DFT results

Q: What does transition-state theory on HSE06-D3(BJ)//r2SCAN+rVV10 give for bis(cyclopentadienyl)ruthenium adsorbed on bare amorphous HfO2 (1.19 nm² cell) (remark: not checked against measurements; one patch of a glass that a learned potential made)?
A: The Arrhenius parameter Ea of molecular desorption at 250 °C is 1.18 eV, the lg(k_des/s⁻¹), molecular desorption, T = 150 °C is 2.6, the lg(k_des/s⁻¹), molecular desorption, T = 250 °C is 5.3, the lg(k_des/s⁻¹), molecular desorption, T = 350 °C is 7.1 and the lg(k_des/s⁻¹), molecular desorption, T = 450 °C is 8.4.

Q: What does transition-state theory on r2SCAN+rVV10 give for (cyclopentadienyl)tris(dimethylamido)zirconium adsorbed on a full inhibitor layer of (dimethylamino)trimethylsilane (bound by SiMe3(NMe2) → SiC5H14N* + ½ H2; 2.0 per nm²) on bare W(110) (1.48 nm² cell) (remark: not checked against measurements; with estimated vibrations)?
A: The Arrhenius parameter Ea of molecular desorption at 250 °C is 0.66 eV, the lg(A/s⁻¹) for desorption of the undissociated molecule, T = 250 °C is 19.0, the lg(k_des/s⁻¹), molecular desorption, T = 150 °C is 11.2 and the lg(k_des/s⁻¹), molecular desorption, T = 250 °C is 12.7.

Q: What does transition-state theory on optB88-vdW//r2SCAN+rVV10 give for HfCl4 adsorbed on a full inhibitor layer of aniline (bound by aniline → C6H6N* + ½ H2; 3.7 per nm²), less one molecule per cell, on clean (110) surface of copper (in-plane cell area 1.08 nm²) (remark: not checked against measurements; with estimated vibrations)?
A: The Arrhenius parameter Ea of molecular desorption at 250 °C is 2.11 eV, the lg(k_des/s⁻¹), molecular desorption, T = 150 °C is -7.8, the lg(k_des/s⁻¹), molecular desorption, T = 250 °C is -3.0 and the lg(k_des/s⁻¹), molecular desorption, T = 350 °C is 0.2.

Task: estimate the transition-state theory on optB88-vdW//r2SCAN+rVV10 result for MoO2Cl2 adsorbed on a full inhibitor layer of butanethiol (bound by BuSH → C4H9S* + ½ H2; 5.0 per nm²), less one molecule per cell, on Mo(110)-(2×1)-O (0.5 ML, threefold hollow sites) (in-plane cell area 1.82 nm²) (remark: not checked against measurements; the reference layer relaxed to a lower form; with estimated vibrations).
Answer: Arrhenius parameter Ea of molecular desorption at 400 °C 0.60 eV, lg(k_des/s⁻¹), molecular desorption, T = 250 °C 10.7, lg(k_des/s⁻¹), molecular desorption, T = 400 °C 12.0 and lg(k_des/s⁻¹), molecular desorption, T = 550 °C 12.8

Q: What does transition-state theory on optB88-vdW//r2SCAN+rVV10 give for MoCl5 adsorbed on a full inhibitor layer of phenylphosphonic acid (bound by PhPO3H2 → PC6H6O3* + ½ H2; 4.5 per nm²), less one molecule per cell, on clean (100)-oriented TiN surface (in-plane cell area 1.78 nm²) (remark: not checked against measurements; each molecule is taken to wait as the bound ion; the adsorbed precursor is ionized, so this holds only at about one per cell; with estimated vibrations)?
A: The Arrhenius parameter Ea of molecular desorption at 400 °C is 1.82 eV, the lg(k_des/s⁻¹), molecular desorption, T = 250 °C is -0.7, the lg(k_des/s⁻¹), molecular desorption, T = 400 °C is 3.2 and the lg(k_des/s⁻¹), molecular desorption, T = 550 °C is 5.7.

Q: What does transition-state theory on r2SCAN+rVV10 give for tris(cyclopentadienyl)lanthanum adsorbed on a full inhibitor layer of (dimethylamino)trimethylsilane (bound by SiMe3(NMe2) + H* → SiC3H9* + C2H7N; 2.8 per nm²) on amorphous SiO₂ with 4.1×10¹⁴ OH/cm² (in-plane cell area 1.45 nm²) (remark: not checked against measurements; one patch of a glass that a learned potential made; the slab has a lower form; with estimated vibrations)?
A: The Arrhenius parameter Ea of molecular desorption at 250 °C is 0.75 eV, the lg(A/s⁻¹) for desorption of the undissociated molecule, T = 250 °C is 17.6, the lg(k_des/s⁻¹), molecular desorption, T = 150 °C is 8.6, the lg(k_des/s⁻¹), molecular desorption, T = 250 °C is 10.3 and the lg(k_des/s⁻¹), molecular desorption, T = 350 °C is 11.5.

Q: What does transition-state theory on rev-vdW-DF2//r2SCAN+rVV10 give for tetrakis(tert-butoxo)hafnium adsorbed on (0001)-oriented Ru with a (2×2) superstructure of hcp-bound O (one O per four surface Ru atoms) (in-plane cell area 1.76 nm²) (remark: not checked against measurements; includes a rearrangement of the surface)?
A: The Arrhenius parameter Ea of molecular desorption at 250 °C is 1.47 eV, the lg(k_des/s⁻¹), molecular desorption, T = 150 °C is 6.4, the lg(k_des/s⁻¹), molecular desorption, T = 250 °C is 9.8 and the lg(k_des/s⁻¹), molecular desorption, T = 350 °C is 12.0.

Q: What does transition-state theory on r2SCAN+rVV10 give for tetrakis(dimethylamido)hafnium adsorbed on a full inhibitor layer of (dimethylamino)trimethylsilane (bound by SiMe3(NMe2) → SiC5H14N* + H*; 2.7 per nm²), less one molecule per cell, on clean CoSi₂(111) whose top three atomic planes are Si, Co and Si, in that order (in-plane cell area 1.10 nm²) (remark: not checked against measurements; with estimated vibrations)?
A: The Arrhenius parameter Ea of molecular desorption at 250 °C is 1.06 eV, the lg(A/s⁻¹) for desorption of the undissociated molecule, T = 250 °C is 19.1, the lg(k_des/s⁻¹), molecular desorption, T = 150 °C is 6.5, the lg(k_des/s⁻¹), molecular desorption, T = 250 °C is 8.9 and the lg(k_des/s⁻¹), molecular desorption, T = 350 °C is 10.5.

Task: estimate the transition-state theory on r2SCAN+rVV10 result for H2O adsorbed on a full inhibitor layer of acetic acid (bound by AcOH → C2H3O2* + ½ H2; 7.2 per nm²) on clean (111) surface of platinum (in-plane cell area 1.67 nm²) (remark: this method missed its lab check on layers' densities and losses; includes a rearrangement of the surface).
Answer: Arrhenius parameter Ea of molecular desorption at 250 °C 0.56 eV, lg(A/s⁻¹) for desorption of the undissociated molecule, T = 250 °C 16.0, lg(k_des/s⁻¹), molecular desorption, T = 150 °C 9.3, lg(k_des/s⁻¹), molecular desorption, T = 250 °C 10.6, lg(k_des/s⁻¹), molecular desorption, T = 350 °C 11.4 and lg(k_des/s⁻¹), molecular desorption, T = 450 °C 12.0

Task: estimate the transition-state theory on HSE06-D3(BJ)//r2SCAN+rVV10 result for HfCl4 adsorbed on a full inhibitor layer of aniline (bound by aniline + OH* → C6H6N* + H2O; 3.3 per nm²) on hydroxylated hexagonal La2O3(0001), with 10.0 OH per nm² (1.20 nm² cell) (remark: not checked against measurements; the slab has a lower form; the surface has many forms, and lower ones may exist; with estimated vibrations).
Answer: Arrhenius parameter Ea of molecular desorption at 250 °C 0.80 eV, lg(k_des/s⁻¹), molecular desorption, T = 150 °C 9.6, lg(k_des/s⁻¹), molecular desorption, T = 250 °C 11.5 and lg(k_des/s⁻¹), molecular desorption, T = 350 °C 12.7

Q: What does transition-state theory on r2SCAN+rVV10 give for bis(ethylbenzene)molybdenum adsorbed on clean (0001) surface of cobalt (in-plane cell area 1.47 nm²) (remark: a structure isn't fully relaxed; the adsorbed molecule has a nearly broken bond)?
A: The Arrhenius parameter Ea of molecular desorption at 250 °C is 2.01 eV, the lg(A/s⁻¹) for desorption of the undissociated molecule, T = 250 °C is 17.4, the lg(k_des/s⁻¹), molecular desorption, T = 150 °C is -6.5, the lg(k_des/s⁻¹), molecular desorption, T = 250 °C is -1.9, the lg(k_des/s⁻¹), molecular desorption, T = 350 °C is 1.2 and the lg(k_des/s⁻¹), molecular desorption, T = 450 °C is 3.4.

Q: What does transition-state theory on HSE06-D3(BJ)//r2SCAN+rVV10 give for H2 adsorbed on m-ZrO₂(1̄11), hydroxylated with 4.5 μ2-OH per nm², bearing the product of O-H* + MoO₂Br₂ → O-MoO₂Br* + HBr (in-plane cell area 1.33 nm²) (remark: not checked against measurements)?
A: The Arrhenius parameter Ea of molecular desorption at 250 °C is 0.10 eV, the lg(k_des/s⁻¹), molecular desorption, T = 150 °C is 12.7, the lg(k_des/s⁻¹), molecular desorption, T = 250 °C is 12.9, the lg(k_des/s⁻¹), molecular desorption, T = 350 °C is 13.0 and the lg(k_des/s⁻¹), molecular desorption, T = 450 °C is 13.1.